Simulation summary

We ran r2SCAN+rVV10 on InZnSbTe [#160] and found that its shear modulus is 22 GPa and its Young's modulus is 58 GPa.

When a (211)-oriented L12 PtNi3 surface [#221] is calculated with DFT (r2SCAN), the surface energy is 2.2 J/m².

When Mg3SrGeN4 [#8] is calculated with AFQMC on cohesion (against r2SCAN), the correction by AFQMC to the cohesive energy is -0.01 eV per atom.

When BaSi2O2N2 [#60] is calculated with hybrid DFT (HSE06), the calculated least direct gap is 4.46 eV.

When a (31-1)-oriented SnRh2La2 surface [#15] is calculated with DFT (r2SCAN), the work function is 3.3 eV.

When MnCaSe2 [#166] is calculated with DFT (r2SCAN), the largest atomic moment is 4.49 μB, the magnetisation is 0.00 T and the lead of parallel spins over the best other order is -5 meV per magnetic atom.

When NiY4Ge8 [#25] is calculated with PBEsol+DMFT at 600 K with a fixed double counting, paramagnetic, the paramagnet's gap by DMFT is 0.0 eV, the mass enhancement by DMFT is 1.03, the electronic heat capacity coefficient γ by DMFT, per formula unit is 12.0 mJ/(mol K²), the instantaneous local moment by DMFT is 0.984 μB and the lasting local moment by DMFT is 0.06 μB.

We ran r2SCAN, from the elastic constants on SrGeTeO6 [#149] and found that its longitudinal sound speed of a polycrystal is 5.97 km/s, its shear sound speed of a polycrystal is 3.27 km/s and its Debye temperature from the elastic constants is 445 K.

When MnCoB3 [Cmcm] is calculated with DFT (r2SCAN), the shear modulus is 165 GPa and the Young's modulus is 404 GPa.

When Fe6Si2B [#189] is calculated with DFT (r2SCAN), the largest atomic moment is 2.45 μB, the magnetisation is 1.61 T, the size of the spin polarisation at Fermi level is 47 % and the lead of parallel spins over the best other order is 61 meV per magnetic atom.

When a (110)-oriented ZrHfC surface [#74] is calculated with DFT (r2SCAN), the surface energy is 1.9 J/m².

We ran r2SCAN+rVV10 on CdHg2S3 [#9] and found that its net magnetic moment is 0.0 μB per atom.

We ran the RPA on the volume (on r2SCAN's orbitals) on In2PbK2O6 [#12] and found that its volume by the RPA is 15.90 Å³ per atom.

We ran DFT (r2SCAN) on a (111)-oriented Cu2KS3 surface [#63] and found that its surface energy is 0.3 J/m².

We ran DFT (r2SCAN) on BaBi2O4 [C2/m] and found that its density is 6.82 g/cm³, its energy above competing phases is -29 meV/atom and its cohesive energy is 4.40 eV/atom.

We ran DFT (r2SCAN) on Co2LaH6 [#65] and found that its density is 5.66 g/cm³, its energy above competing phases is 53 meV/atom and its cohesive energy is 3.41 eV/atom.